Calculated properties

In2AlGaS4 (space group P1); DFT-r2SCAN; volume: 24.0 Å³ per atom
AuGeAs (space group R3m); DFT-PBEsol; elastic tensor component C$_{33}$: 293.3 GPa; elastic tensor component C$_{44}$: 10.43 GPa; Poisson's ratio (Hill): 0.312
GaSSeTl (space group P6$_3$mc), +3.6% equibiaxial strain in (0001); HSE06+D3(BJ); computed E$_g$: 0.37 eV
GeLa$_2$MoO$_8$ (space group I$\bar{4}$), +2.4% equibiaxial strain in (001); revM06; computed E$_g$: 6.03 eV
HfFeIrTl (space group F-43m); MACE-MPA-0 (machine-learned potential); polycrystalline longitudinal sound velocity: 3.898 km/s; v$_t$ (polycrystal): 1.907 km/s; Debye temperature (elastic): 248.8 K
KLiNaP (space group R3m); DFT-PBEsol; lowest zone-centre optic mode frequency (negative when imaginary): 97.30 1/cm; average lattice thermal conductivity at 300 K: 1.548 W/m·K; 300 K lattice thermal conductivity (LTC) transverse to the c axis: 1.851 W/m·K; lattice thermal conductivity κ$_L$ along c at 300 K: 0.940 W/m·K; average lattice thermal conductivity of the isotopically pure crystal at 300 K: 1.554 W/m·K
CoCrFePb (space group F$\bar{4}$3m); DFT-PBEsol; lowest zone-centre optic mode frequency (negative when imaginary): 182.7 1/cm
AgBaCd$_2$Zn (space group Fmm2); SOGGA; average DOS within approximately ±0.4 eV of the Fermi level: 0.597 states/eV per atom
GaO$_3$Pb (space group P$\bar{3}$1m), using the AlPbO$_3$ cell parameters; DFT-PBEsol (remark: without LO-TO splitting); maximum zone-center phonon frequency (no LO-TO splitting): 680 1/cm
MgTe$_4$Zn$_3$ (space group P$\bar{4}$3m), -1.5% equibiaxial strain in (110); DFT-r2SCAN; ε(0): 9.6
CdY2Ag (space group P4/mmm), +2.4% biaxial strain in the (001) plane; DFT-HSE06; average DOS within approximately ±0.2 eV of the Fermi level: 0.568 states/eV per atom; mean Fermi velocity ⟨v$_F$⟩: 5.529 10⁵ m/s; average in-plane stress (tensile positive): 2.834 GPa
InS$_3$Sb (space group Cmc2$_1$), using the InAsS$_3$ cell parameters; HSE06+D3(BJ); lowest zone-centre optic mode frequency (negative when imaginary): 48.81 1/cm